Al₃AgSr₂ (Cm)
functional: r2SCAN
resistivity–MFP product: 20.0 10⁻¹⁶ Ω m²
resistivity × electron MFP, best axis: 13.9 10⁻¹⁶ Ω m²
product of bulk resistivity and mean free path along the least favourable axis: 36.3 10⁻¹⁶ Ω m²
majority-minus-minority spin polarisation of the current: 0.00 %